Simulation summary

scalar-relativistic r²SCAN predicts that an isolated neutral Ga–Zr atom pair (lowest electronic state identified) has a highest occupied orbital energy (1.3 Å apart) of -3.61 eV, a highest occupied orbital energy (1.4 Å apart) of -3.34 eV, a highest occupied orbital energy (1.5 Å apart) of -3.13 eV, a highest occupied orbital energy (1.6 Å apart) of -3.86 eV, a highest occupied orbital energy (1.8 Å apart) of -3.93 eV and a highest occupied orbital energy (2 Å apart) of -3.93 eV. r²SCAN+rVV10 gives the 8-cation-layer unsupported (100) slab of anatase TiO₂ (space group I41/amd) (2×1 cell, with 4 × (O replaced by 2 F) on each face per 72 Å² cell) (remark: not checked against measurements) a surface stress along the cell's 7.55 Å edge (positive if tensile) of 0.21 N/m, a surface stress perpendicular to the cell's 7.55 Å edge (positive if tensile) of 0.35 N/m and a magnitude of the shear surface stress along the cell's 7.55 Å edge of 0.00 N/m. rev-vdW-DF2 predicts that the reaction AlH(CH3)2* → Al(CH3)2* + H* on Al-terminated θ-CuAl2(001) precovered with 6.8 CH3 per nm² (1.46 nm² cell) (remark: this method missed its lab check on clean surfaces' barriers; the surface itself rearranges; the layer rearranges into a higher form than its reference, and a lower one may exist; the barrier may be too high, as the path starts above the reactants' lowest state) has an activation barrier from the adsorbed reactant of 0.60 eV and a reverse activation barrier from the separately adsorbed products of 0.30 eV. r²SCAN on HSE06 geometries gives the H–vacancy complex (Hᵢ–V(N)) in sinoite (disilicon dinitride oxide) (charge +1, spin 1/2, about C1 symmetry, nucleus: O with 2 Si at 1.60 to 1.66 Å, 1.6 Å from the atom with the most spin) (remark: this charge is never the stable one; in a test radical the isotropic part was over 25% off the all-electron value) an isotropic ¹⁷O hyperfine coupling a of -57.1 MHz and an axial ¹⁷O hyperfine coupling b (A∥ = a + 2b) of -4.83 MHz. binary-encounter-Bethe (BEB) theory on Hartree-Fock orbitals with an ωB97M-V threshold gives gaseous Rh(EtCp)2 (name: bis(ethylcyclopentadienyl)rhodium) (remark: not checked against measurements; Hartree-Fock's electronic state may differ from DFT's) a peak total electron-impact ionization cross section of 37.7 Å² and an electron energy at the peak of the ionization cross section of 74 eV. ωB97M-V/SMD//B3LYP-D4 gives the second reaction intermediate (IM2) in the aqueous-phase Zr–O scission of the ZrO₂ model cluster Zr(OH)₃-OZr(OH)₃ by H₃PO₄ (3 further explicit waters, etchant at 1 mol/L, a path on which the metal first binds the new group; at this point: with the bond whole and a new group other than water on the metal) a Zr-O Wiberg bond order (bond to the leaving group) of 0.95, an intrinsic atomic orbital charge on the central Zr of 1.73 e and an intrinsic atomic orbital charge on the leaving O of -0.80 e. r²SCAN-D4//ωB97X-D3(BJ) predicts that the gas-phase dissociative electron attachment e⁻ + Sn(OtBu)4 → Sn(OtBu)3⁻ + OtBu (remark: not checked against measurements) has a thermochemical threshold energy at 0 K of 0.24 eV. r²SCAN+rVV10 predicts that one CH4 molecule in organosilicate glass (SiCOH) with CH3/Si = 1 (Si₂₂C₂₂O₃₃H₆₆ model) (static, min.-energy site, 1 cell, d(center–nearest atom) = 2.1 Å in pristine glass, min. contact d(H···H) = 2.43 Å) (remark: the glass is a bond-switching model) has a Bader charge of the molecule of 0.00 e, a longest bond length in the molecule of 1.093 Å, a largest displacement of an atom of the glass of 0.57 Å and a strain energy of the glass of 0.06 eV. ωB97X-D3(BJ) predicts that gaseous ZrCl3Br⁺ (doublet, cation of: bromotrichlorozirconium) has a shortest Zr-Cl distance (center to ligand) of 2.263 Å, a longest Zr-Cl distance (center to ligand) of 2.355 Å, a Zr-Br distance of 2.580 Å, a smallest Br-Zr-Cl angle of 70 degrees, a largest Br-Zr-Cl angle of 115 degrees and a smallest Cl-Zr-Cl angle of 115 degrees. HSE06 ΔSCF gives a C atom (bonded to 4 Si at 1.74 to 1.84 Å; 2.2 Å from the defect's centre; 1.8 Å into the 4H-SiC from the interface at the Si face (0001) of 4H-SiC) at a C dangling bond (backed by three Si, a C adatom over a second-layer C) (charge 0; spin moment 1 μB; 0.4 Å into the amorphous SiO2 from the interface at the Si face (0001) of 4H-SiC) in a stack of model 2 of a 4H-SiC slab with SiO₂-covered polar surfaces (remark: atoms' shifts narrowly missed their lab check; one small model of the interface; the mean of any spin-split line) a core-level C 1s binding-energy shift (relative to the mean line inside the 4H-SiC without the defect) of -1.12 eV. transition-state theory on r²SCAN+rVV10 gives GeH4 adsorbed on dehydrated surface of amorphous SiO₂ bearing strained, exposed Si centers and 1.4 free OH groups per square nanometer (simulation cell cross-section 1.45 nm²) (remark: not checked against measurements; one patch of a glass that a learned potential made; the slab has a lower form) a Arrhenius activation energy of molecular desorption (250 °C) of 0.19 eV, a log10 of the prefactor of molecular desorption in s⁻¹ (250 °C) of 14.0, a log10 of the rate constant of molecular desorption in s⁻¹ (150 °C) of 11.7, a log10 of the rate constant of molecular desorption in s⁻¹ (250 °C) of 12.2, a log10 of the rate constant of molecular desorption in s⁻¹ (350 °C) of 12.5 and a log10 of the rate constant of molecular desorption in s⁻¹ (450 °C) of 12.6. r²SCAN molecular dynamics predicts that one impact of a neutral 35 eV Ar atom on clean Si(100) surface with the p(2×2) buckled-dimer reconstruction (θi = 0° from the normal, aim point 0.1 Å off the topmost Si, impact parameter b = 0.10 Å (top Si) and 1.82 Å (Si, 1.4 Å deep), T_slab = 0 K) (remark: not checked against measurements; one trajectory, not a mean) has a number of the slab's bonds left broken (between the atoms that remain, after relaxing) of 11 and a number of new bonds in the slab (between the atoms that remain, after relaxing) of 18. ωB97X-D3(BJ) predicts that gaseous GeF4(NMe3) (name: tetrafluoro(trimethylamine)germanium) has a Ge-F distance (center to ligand) of 1.737 Å, a Ge-N distance of 2.116 Å, a smallest F-Ge-F angle of 95 degrees, a largest F-Ge-F angle of 119 degrees, a smallest F-Ge-N angle of 85 degrees and a largest F-Ge-N angle of 180 degrees. r²SCAN predicts that Hf₀.₅Zr₀.₅O₂:Ba (3.12 cat%) in the monoclinic P21/c phase with compensating V_O on 1.56% of sites (in-plane lattice fixed to the polar phase's (111) plane at +2% biaxial strain, most stable orientation of this phase, one Zr₁₆Hf₁₅BaO₆₃ special quasirandom structure) (remark: not checked against measurements) has a mean static permittivity (at fixed strain) of 20.3, a static permittivity normal to the film (at fixed strain, with its long axis at about 55° to the film's normal, its twofold axis at about 55° to the film's normal and the normal within its obtuse angle) of 21.5, a mean optical permittivity of 4.82, a lowest principal static permittivity (at fixed strain) of 16.9, a middle principal static permittivity (at fixed strain) of 21.8 and a highest principal static permittivity (at fixed strain) of 22.3. ωB97M-V//ωB97X-D3(BJ) gives gaseous MoO2(NH2) (name: amidodioxomolybdenum) (remark: not checked against measurements) a vertical ionization energy of 8.91 eV, an adiabatic ionization energy of 8.61 eV, a vertical electron affinity of 1.51 eV, an adiabatic electron affinity of 1.71 eV and an anion vertical detachment energy of 1.77 eV. CCSD(T)//ωB97X-D3(BJ) predicts that the gas-phase ion-pair dissociation e⁻ + CFCl₂I → CFCl₂⁺ + I⁻ + e⁻ (remark: not checked against measurements) has a thermochemical threshold energy at 0 K of 7.12 eV. PBEsol ΔSCF on r²SCAN+rVV10 geometries gives an N atom (in N2; bonded to N) of reacted N2O (split into N2 (on Cu) and O (on Cu)) on bare Cu(111) (coverage 1.14 per nm²) (remark: not checked against measurements; other products may be lower) a core-level N 1s binding-energy shift (relative to N bonded to N in gaseous N2O, after adding the adsorbate-free surface's work function) of -3.83 eV. ωB97M-V//ωB97X-D3(BJ) gives gaseous FeS2 (name: iron disulfide) a S 3p share of the extra electron's orbital in the relaxed anion of 95 % and a root-mean-square radius of the extra electron's orbital in the relaxed anion of 1.5 Å. PW6B95-D3(BJ)//ωB97X-D3(BJ) gives the exchange reaction SiCl₄(g) + AlH₃(g) → SiHCl₃(g) + AlH₂Cl(g) (remark: not checked against measurements) a transition-state enthalpy at 298 K (relative to the separated reactants, singlet path, step 2 of 2) of -2.6 kJ/mol. ωB97M(2)//PBE0-D3(BJ) predicts that the gas-phase reaction SiMe3(NH2) → SiMe3 + NH2 (remark: not checked against measurements) has a bond dissociation enthalpy at 298 K of 459.8 kJ/mol. r²SCAN-D4/SMD//B3LYP-D4 with 12 explicit outer waters predicts that [RuO₃(OH)(H₂O)]⁻ = [RuO₃(OH)₂]²⁻ + H⁺ (aqueous) (remark: the same calculation in ωB97M-V/SMD missed its lab check; the method's mean absolute error on like measurements is 2.6 log units) has a pKa at 25 °C of 6.1. r²SCAN+rVV10 predicts that a C atom (bonded to H, N and C; one of 2 alike) of intact adsorbed pyridine on (2×2)-O_fcc/Ir(111) at θ_O = 0.25 (surface coverage 0.98 nm⁻²) (remark: at best metastable, as a reacted form is lower) has a bond length C-H of 1.08 Å, a bond length C-N of 1.35 Å, a bond length C-C of 1.38 Å and a height above the adsorbate-free surface's top heavy atom of 1.7 Å. PBEsol on rescaled r²SCAN geometries gives a free-standing 2.41 nm thick (0001) film of WC [P-6m2] (17 atomic layers, both faces W-terminated, 300 K, current along [1-100]) (remark: not checked against measurements) a ballistic conductance per width (Fermi level shifted by -0.2 eV) of 13.9 G₀/nm, a ballistic conductance per width (Fermi level shifted by -0.1 eV) of 11.7 G₀/nm, a ballistic conductance per width (Fermi level shifted by +0.1 eV) of 9.96 G₀/nm and a ballistic conductance per width (Fermi level shifted by +0.2 eV) of 8.69 G₀/nm. RPBE//rev-vdW-DF2 predicts that the reaction 1/2 [RuF5]2(g) + 5/2 CH3CH2OH(g) → Ru(s) + 5/2 CH3CHO(g) + 5 HF(g) (remark: this method missed its lab check, putting depositions too far uphill) has an electronic reaction energy of -1.61 eV, a reaction free energy with each gas at 1 bar (200 °C) of -5.11 eV, a reaction free energy with each gas at 1 bar (300 °C) of -5.76 eV and a reaction free energy with each gas at 1 bar (400 °C) of -6.41 eV.